Simulation summary

Within r2SCAN ΔSCF, B at a substitutional site adjacent to an interstitial H atom in diamond cubic Si (charge 0, atom: B with 1 H at 1.34 Å and 3 Si at 2.07 Å, part of the defect) (remark: such values missed their lab check, which had only other elements; one k-point can split like atoms by about 0.3 eV) is found to have a B 1s core-level binding energy shift relative to substitutional B on the Si site in charge state -1 of 0.97 eV, an initial-state contribution to the B 1s core-level shift relative to substitutional B on the Si site in charge state -1 of 0.92 eV and a core-hole screening contribution to the B 1s binding-energy shift with respect to substitutional B_Si with charge -1 of 0.05 eV.
An In atom (with a share of the trapped electrons; neighbours O at 2.14, 2.23, 2.23, 2.26 and 2.48 Å; nearest metal Zn at 3.07 Å; 3.73 Å from the defect) at interstitial H (charge -1; as a hydroxyl; nearest metals Zn at 2.6 Å, In at 2.7 Å, In at 2.8 Å, Zn at 2.9 Å and In at 3.1 Å) in amorphous In-Zn oxide (In:Zn = 2:1) was studied in LAK on r2SCAN geometries (remark: such values missed their lab check, which had only other elements; a learned potential made the glass; it may ionize in a larger cell; metals trap two of the electrons, and in HSE06 such forms are almost never as stable as charge +1), where its indium-115 quadrupolar coupling C_Q equals -92 MHz and its asymmetry parameter of the nuclear quadrupole interaction equals 0.45.
diffusion of subsurface H toward the Rh(111) surface (neglecting tunneling effects, 1.8 hydrogen atoms per square nanometer, reaching the best surface site from the best buried site no deeper than 2.15 Å) was studied in r2SCAN+rVV10 + harmonic transition-state theory on rescaled rev-vdW-DF2 geometries and vibrations (remark: the slab may have a lower magnetic state), where its log₁₀(k/s⁻¹) at 200 °C equals 12.5, its log₁₀(k/s⁻¹) at 300 °C equals 12.6 and its log₁₀(k/s⁻¹) at 400 °C equals 12.6.
Within HSE06 on r2SCAN geometries, an In atom (bonded to 5 O at 2.03 to 2.21 Å) in a-InGaZnO (In:Ga:Zn = 2:2:1) (quenched, defect-free, sample ID 6) (remark: such values missed their lab check, which had only other elements; a learned potential made the glass) is found to have an indium-115 quadrupolar coupling C_Q of 351 MHz.
Within HSE06, a F substitutional on Se in cristobalite-like GeSe2 in I-42d (remark: a charge may not be stable; this method missed its lab check on levels) is found to have an emission FWHM at room temperature for electron capture in charge state 0 of 0.44 eV.
the elementary step CH3C(O)O* + O* → CH2C(O)O* + OH* on Ir(111) was studied in r2SCAN+rVV10//rev-vdW-DF2 (remark: not checked against measurements), where its energy of reaction with all species adsorbed separately equals 0.55 eV.
the reaction [Sn(H2O)5]²⁺ + C2H4NO2⁻ ⇌ [Sn(C2H4NO2)(H2O)2]⁺ + 3 H2O in aqueous solution (ligand, in any protonation state: glycinate) was studied in r2SCAN-D4/SMD//B3LYP-D4 with 12 explicit outer waters (remark: the same calculation in ωB97M-V/SMD missed its lab check; the method's mean absolute error on like measurements is 1.9 log units), where its lg K for complex formation at 25 °C equals 4.8.
Within optB88-vdW//rev-vdW-DF2, NH3* + I* → NH2* + HI* on HfN(100) (Hf/N termination) (remark: the same calculation in rev-vdW-DF2 missed its lab check; the program warned about an electronic state; a lower path, on which other bonds change too, may exist; freeing the products takes more than this barrier; a lower minimum lies just before the saddle; probably too high; only an estimate, as no saddle converged; a reactant or product has no intact minimum) is found to have an E_a relative to separately adsorbed reactants of 2.01 eV.
Within HSE06 (partly with r2SCAN force constants) + T-matrix and Boltzmann transport, a Cd substitutional on Si in zinc-blende SiC (N_defect = 1e20 cm^-3, charge state -2, free-carrier scattering omitted) (remark: the same calculation in r2SCAN missed its lab check on dopants that give free carriers; the defect's scattering is probably a little low; may not be converged in the phonon mesh; from a small supercell, whose images affect the defect strongly) is found to have a κ_ph at room temperature for a 20 nm phonon-boundary scattering length of 31.0 W/mK, a κ_ph at room temperature for a 100 nm phonon-boundary scattering length of 69.1 W/mK and a κ_ph at room temperature for a 1000 nm phonon-boundary scattering length of 110 W/mK.
A Zn atom (neighbours O at 1.95, 2.03 and 2.05 Å; H at 1.65 Å; nearest metal Zn at 2.97 Å; 1.65 Å from the defect) at an O vacancy holding one H (charge +1; as H on metal; the missing O was bonded to 1 In, 1 Ga and 1 Zn; nearest metals Zn at 1.7 Å, In at 2.1 Å, Ga at 2.5 Å, Ga at 3.0 Å and Zn at 3.6 Å) in a-InGaZnO (In:Ga:Zn = 2:1:1) was studied in LAK on r2SCAN geometries (remark: such values missed their lab check; a learned potential made the glass; includes a lasting rearrangement of the glass), where its QCC C_Q for Zn-67 equals 20.3 MHz and its asymmetry parameter of the nuclear quadrupole interaction equals 0.25.
Within PBE0-D3(BJ)/SMD//B3LYP-D4, the aqueous cleavage of the Si-O bond of Si(OH)-O at a corner of the cube Si8O12, whose other corners bear H (a cluster model of SiO2) by F⁻ (with 3 extra explicit water molecules and 1 M etchant, via an associative route) (remark: this method missed its lab check; the change with temperature is unreliable; B3LYP-D4 and ωB97M-V disagree, so the saddle may be misplaced) is found to have a log10 k (Eyring, per bond, k in s⁻¹, 80 °C, 1 M etchant) of -6.4.
Within B2GP-PLYP-D3(BJ)//ωB97X-D3(BJ), gaseous Ta(NtBu)(NH2)3 (name: triamido(tert-butylimido)tantalum) (remark: not checked against measurements; the ion is at best metastable) is found to have an EA_adiab of -0.48 eV and a VDE (anion) of 0.49 eV.
A Ga atom (bonded to 4 O; 3.49 Å from the defect) at an O vacancy (charge 0; the missing O was bonded to 3 In; nearest metals In at 1.7 Å, In at 1.8 Å, In at 2.1 Å, Zn at 3.1 Å and In at 3.2 Å) in amorphous InGaZnO4 (a-InGaZnO4) was studied in LAK on r2SCAN geometries (remark: such values missed their lab check; a learned potential made the glass), where its NQCC C_Q for Ga-71 equals -15.4 MHz.
ClF3 adsorbed on the clean p(2×2) Si0.5Ge0.5(100) surface with buckled dimers (coverage 0.82 per nm², reacted: split into Cl (on Ge) and 3 × F (on Si), 3 Cl-F bonds opened) was studied in r2SCAN+rVV10 (remark: one random arrangement of the alloy), where its non-local dispersion part of the adsorption energy equals -0.16 eV.
the (0001) twin boundary in MoP of WC structure type was studied in r2SCAN (remark: not checked against measurements), where its work of separation into two free surfaces equals 5.77 J/m2.
Within LC-ωPBE-D3(BJ)/SMD//B3LYP-D4 with no outer waters, the aqueous conversion of [Cu(C5H5N)(H2O)4]²⁺ (square pyramidal, doublet, ligand bound by 1 ring N) to [Cu(C5H5N)(H2O)5]²⁺ (octahedral, doublet, ligand bound by 1 ring N) (balanced by liquid water; ligand, in any protonation state: pyridine) (remark: not checked against measurements) is found to have a standard Gibbs energy change (ΔG°, 25 °C) of 7.8 kJ/mol.
Within PBEsol, Ca-Si divacancy in CaSi2 in R-3m (remark: the same calculation in r2SCAN missed its lab check on diffusion in compounds; a lower path may exist) is found to have a migration barrier along c of 3.08 eV and a defect formation energy plus migration barrier along the c axis, stoichiometric crystal at 300 °C of 5.35 eV.
Within PBE0-D3(BJ)//ωB97X-D3(BJ), dissociative electron attachment to gas-phase AsFBr2 yielding F⁻ and AsBr2 (remark: not checked against measurements) is found to have a thermochemical threshold at 0 K of 1.07 eV.
The band of the symmetric N-H stretch of weakly hydrogen-bonded NH2 bonded to Si (4 modes per cell) at the reacting site after the step N-H* + MoF6 → N-MoF5* + HF on β-Si3N4(0001) with NH2 and NH coverages of 6.0 and 6.0 nm⁻² (1.5 nm² supercell) was studied in r2SCAN+rVV10 (remark: such values missed their lab check in r2SCAN+rVV10; the product may have lower forms; rough for a hydrogen-bonded group), where its Morse-corrected vibrational frequency equals 3363 cm^-1.
Within HSE06 ΔSCF on r2SCAN+rVV10 geometries, a surface Al atom (bonded to 4 O, and to N of the adsorbate; 1.7 Å below the adsorbate-free surface's top heavy atom) beside intact adsorbed SiMe2(NMe2)2 on OH-terminated amorphous Al2O3 (7.2 OH nm⁻²) (adsorption density 0.90 nm⁻²) (remark: its lab check passed, but had no case like this; one small patch, and a learned potential made the glass; the surface is metastable, as it has a lower form; its calibration, in a metal, may not carry over) is found to have an Al 2p3/2 core-level binding energy (CLBE, from the surface's pre-adsorption vacuum level, aligned to one measured peak) of 79.95 eV.
Within transition-state theory on rev-vdW-DF2//r2SCAN+rVV10, the reaction RuO2(OH)(μ-O)* + H2 → RuHO2(μ-O)* + H2O on methylated amorphous SiO2 (a model of SiOCH), with 2.8 Si-CH3 and 1.4 OH per nm², carrying the product of C-H* + RuO4 → C-(RuO4·H)* (1.45 nm² slab cell, gas phase at 10 Pa) (remark: not checked against measurements; one patch of a glass that a learned potential made; the slab may have a lower form; with estimated vibrations) is found to have a log10 of net reaction events per site per second at 150 °C, disregarding competing reactions of -13.3, a log10 of net reaction events per site per second at 250 °C, disregarding competing reactions of -10.2, a log10 of net reaction events per site per second at 350 °C, disregarding competing reactions of -8.2 and a log10 of net reaction events per site per second at 450 °C, disregarding competing reactions of -6.7.
the gas-phase dissociative ionization e⁻ + ScH(vinyl)2 → ScH(vinyl)⁺ + C2H3 + 2 e⁻ was studied in PBE0-D3(BJ)//ωB97X-D3(BJ) (remark: not checked against measurements), where its thermochemical threshold at 0 K equals 9.50 eV.
rock salt Al0.75Sc0.25N with P on 8.33% of the anion sites (unstressed, disorder represented by a single Al36Sc12P4N44 quasirandom cell) was studied in r2SCAN+rVV10 (remark: this method missed its lab check), where its energy above the wurtzite phase equals 293.7 meV per formula unit.
interstitial hydrogen in amorphous indium gallium zinc oxide (In:Ga:Zn = 1:4:1) (averaged over sites) was studied in HSE06 (remark: a learned potential made the glass; not checked against measurements; the RPA puts such levels lower in energy; some of its traps are shallow in r2SCAN, and may ionise in a larger cell), where its E_CBM - E(+1/-1) equals -0.34 eV and its depth of the ε(+1/-1) transition level below the CBM, after any downhill hop at each charge equals -0.36 eV.
the aqueous-phase reaction between Si(NH2)(NHSiH3)3 and H2O forming NH3 and Si(OH)(NHSiH3)3 (un-ionized molecules at 1 M in pure water, without explicit solvation) was studied in LC-ωPBE-D3(BJ)/SMD//B3LYP-D4 (remark: checked against only a few measurements), where its change in Gibbs energy on reaction at 25 °C equals -47.5 kJ/mol.
Within RPBE ΔSCF on r2SCAN+rVV10 geometries, a Cl atom (in ClMoO2; bonded to Mo, and to Ru of the surface) of the adsorbed product of the step MoO2Cl2 → MoO2Cl* + Cl* on 0.25 ML O(hcp)/Ru(0001)-(2×2) (adsorption density 0.99 nm⁻²) (remark: its lab check passed, but had no case like this; the product may have lower forms) is found to have a Cl 2p3/2 BE (vs. E_F, one-point calibration to experiment) of 198.86 eV.
Within RPBE//rev-vdW-DF2, the reaction Mo(Cp)* → Mo* + (Cp)* on Mo(110) (remark: this method puts whole depositions too far uphill) is found to have an energy of reaction with all species adsorbed separately of -0.12 eV.
initially bare bixbyite In2O3(111), after replacing 6.8 O per nm² by S (surface unit cell of 1.78 nm²) was studied in rev-vdW-DF2//r2SCAN+rVV10, where its vacuum level shift relative to the unmodified surface, referenced to the electrostatic potential deep in the slab equals 0.88 eV.
The reaction C4H10O3P* + H2O → BuPO3H2 + OH* at a full inhibitor layer of butylphosphonic acid (bound by BuPO3H2 + OH* → PC4H10O3* + H2O; 4.7 per nm²) on amorphous Ta2O5 surface with an OH density of 4.7 nm⁻² (1.27 nm² slab cell, gas phase at 10 Pa) was studied in transition-state theory on rev-vdW-DF2//r2SCAN+rVV10 (remark: r2SCAN+rVV10 missed its lab check on layers' densities and losses; a higher saddle may lie on the way; no saddle was found; one patch of a glass that a learned potential made; the barrier from the intact adsorbed state is unknown; the loss may only thin the layer; the reference surface relaxed to a lower form; the slab has a lower form), where its log10 of net reaction events per site per second at 150 °C, disregarding competing reactions equals -4.7, its log10 of net reaction events per site per second at 250 °C, disregarding competing reactions equals -2.0, its log10 of net reaction events per site per second at 350 °C, disregarding competing reactions equals -0.1 and its log10 of net reaction events per site per second at 450 °C, disregarding competing reactions equals 1.2.
a free-standing (111) film of 5 cation layers cut from polar orthorhombic (Pca21) HfO2 (polar axis c, at +3% biaxial strain, bare) was studied in r2SCAN+rVV10 (remark: not checked against measurements), where its normal stress along the film's 7.32 Å in-plane cell edge for bulk material under identical strain (compression negative) equals 9.93 GPa, its bulk in-plane stress normal to the 7.32 Å cell axis at the film's strain (negative if compressive) equals 9.89 GPa and its absolute off-diagonal in-plane stress σ_xy of the equally strained bulk crystal (x ∥ 7.32 Å lattice vector) equals 1.19 GPa.
The coherent (111) twin boundary in ZnTe in F-43m (rotation twin, with 2×10²⁰ conduction electrons per cubic centimetre) was studied in r2SCAN, where its dilatation normal to the fault plane equals 0.008 Å.
Within RPBE on r2SCAN geometries, a W substitutional on Mo in MoN in Pnma (remark: not checked against measurements; the perfect host can distort, which makes this less sure) is found to have a dissolution energy of W with elemental bulk W and Mo as reference states of 0.37 eV.